wurtzite lithium bromide (P6₃mc) / DFT-r2SCAN / net magnetic moment μ 0.00 Bohr magnetons per atom
Bi₂CuO₂Br₃ (P-42m) / vdW-DF3-opt2 / E_form -0.99 eV/atom
PaRe (Cmcm) / DFT-r2SCAN / K_0 159 GPa
Tl₂SnTe₅ (I4/mcm) / DFT-r2SCAN / E_form -0.24 eV/atom
Rb2Hg2PdCl8 (C2/m) / DFT-PBE / E_form -1.09 eV/atom
MnTiBr₅ (P-1) / r2SCAN+U+rVV10 / E_form -1.35 eV/atom
Li3CuMg2Se4 (I-42m) / DFT-HSE06 / theoretical electronic band gap 2.86 eV
FePtAu (P4mm) / DFT-r2SCAN / cell volume per atom 15.2 Å3/atom
Li₂PbMgO₄ (I-4m2) / DFT-r2SCAN / theoretical electronic band gap 1.82 eV
Tl₂NiCoCl₆ (P4/mmm), element: Co / r2SCAN+U+V (U and V by linear response) / highest r2SCAN+U+V on-site magnetic moment 2.72 Bohr magnetons
SrGeOSe₂ (P2₁2₁2₁) / DFT-r2SCAN / crystal density 4.45 g/cm³ / formation energy ΔE_cp relative to the most competing phases -34 meV atom⁻¹ / atomization energy per atom 4.36 eV/atom [lab value: density 4.6 g/cm³ (orthorhombic, X-ray diffraction)]
ScAl₂Cr₃S₈ (R-3m) / DFT-r2SCAN / crystal density 3.23 g/cm³ / formation energy ΔE_cp relative to the most competing phases 35 meV atom⁻¹ / atomization energy per atom 4.50 eV/atom / density of states at the Fermi level 0.35 per eV per atom
EuPt2Sb2 (P4/nmm) / DFT-r2SCAN / theoretical electronic band gap 0.00 eV
HfTi4MnSb2 (I4/mcm) / DFT-r2SCAN (remark: the magnetic order is undecided) / net magnetic moment μ 0.06 Bohr magnetons per atom
manganese(III) fluoride (C2/c), transition: Curie / PBE+U linear response, Monte Carlo / Curie temperature from linear-response exchange parameters 157 K
β-KBiP₂Se₆ / r2SCAN+rVV10 / E_form -0.49 eV/atom
YBiTe3 (R3m) / DFT-HSE06 / theoretical direct band gap 1.41 eV
Ca₂PbIrO₆ (Pc) / DFT-r2SCAN / crystal density 7.20 g/cm³ / atomization energy per atom 5.06 eV/atom
LiSc₂MoC₂ (P-6m2) / DFT-r2SCAN / E_form -0.39 eV/atom
BaSm₂O₄ (Cmcm) / DFT-r2SCAN / E_form -3.44 eV/atom
K₉Pb (P4/nmm) / DFT-r2SCAN / cell volume per atom 70.3 Å3/atom
Cu₄ScO₈ (I-4) / DFT-r2SCAN / largest atomic magnetic moment 0.12 Bohr magnetons / magnetisation μ_0M 0.08 T / unsigned degree of spin polarisation at E_F 100 % / lowest energy among non-FM spin configurations, referenced to FM 8 meV per magnetic atom
Lu₄V₃TcO₁₄ (R-3m) / r2SCAN+U / E_form -3.08 eV/atom
Rb2NiPdF6 (R3m), element: Pd / r2SCAN+U+V / average linear-response Hubbard U (r2SCAN) 4.88 eV / average metal–ligand intersite Hubbard V from linear response (r2SCAN) 1.38 eV
BeB₆ (Fm-3m) / DFT-PBE / crystal density 2.33 g/cm³ / formation energy ΔE_cp relative to the most competing phases 196 meV atom⁻¹ / atomization energy per atom 5.70 eV/atom / density of states at the Fermi level 0.17 per eV per atom [lab value: BeB6 (phase not stated): density 2.33 g/cm³ (theoretical density)]
Na₂CaAl₂Si₂B₁₂ (I4/mmm), no spin / DFT-r2SCAN / K_0 116 GPa
YCuCdTe₃ (R3m) / DFT-HSE06 / theoretical electronic band gap 1.18 eV
RbPt₄P (P-1), no spin / DFT-r2SCAN / cell volume per atom 27.0 Å3/atom
Cs3Co2O5 (Pm) / r2SCAN+U (remark: the magnetic order is undecided) / largest atomic magnetic moment 2.89 Bohr magnetons / magnetisation μ_0M 0.06 T / lowest energy among non-FM spin configurations, referenced to FM -261 meV per magnetic atom
LaBe₂Si₂ (I4/mmm) / DFT-r2SCAN / E_form -0.37 eV/atom
Co₂ZrPb (Fm-3m) / DFT-PBE / E_form -0.08 eV/atom
barium cobaltite (C2/c), double counting: following, kelvin: 600 / PBEsol+DMFT at 600 K, paramagnetic / paramagnetic DFT+DMFT gap 0.0 eV / ratio of the DMFT effective mass to the band mass 4.4 / γ per formula unit (DMFT) 75.4 mJ/(mol K²) / largest dynamically screened local magnetic moment along a single axis in the paramagnetic phase (DMFT) 0.9 Bohr magnetons / maximum instantaneous local moment along a single axis (DMFT) 1.56 Bohr magnetons